Calculated properties

## Ta2Os5GeB2 in P4/mbm
PBEsol results
net spin moment: 0.00 μ_B/atom